First-principles data

MACE-MPA-0 (machine-learned potential) run on LiZnBO3 (P-1), neutral Li antisite on the Zn site (3-fold site), 48-atom supercell, referenced to the pure elements finished: energy of formation = -0.55 eV
optB86b-vdW run on Sn4S7Te (Pm), neutral Sn vacancy defect (site 4 of 4), 24-atom supercell, referenced to the pure elements (remark: doubtful: it includes the strain energy of another functional's geometry) finished: energy of formation = 3.20 eV
MACE-MPA-0 (machine-learned potential) run on Mg3Pd4Al (I4/mmm), neutral Pd vacancy defect, 32-atom supercell, referenced to the pure elements finished: energy of formation = 1.70 eV
PET-MAD-S 1.6 (machine-learned potential) run on Ge8SSe2Te5 (P1), neutral Se vacancy defect (site 2 of 2), 48-atom supercell, referenced to the pure elements finished: energy of formation = 2.35 eV
DFT-PBEsol run on MgMoRh2 (P4/mmm), neutral Rh vacancy, 32-atom cell, from the pure elements finished: energy of formation = 2.59 eV
DFT-r2SCAN run on Mn2FeCo5B4 (Cm), neutral Co vacancy (site 2 of 5), 36-atom cell, from the pure elements (remark: doubtful) finished: energy of formation = 2.04 eV
r2SCAN+D3(BJ) run on Cu7BiO12 (Im-3), neutral Bi antisite on the Cu site (6-fold site), 40-atom supercell, referenced to the pure elements finished: energy of formation = -0.78 eV
PET-OMat-S (machine-learned potential) run on PtV2Te6, neutral Te vacancy defect (next to 1 Pt and 2 V) in a sheet, 27-atom supercell, referenced to the pure elements finished: energy of formation = 1.29 eV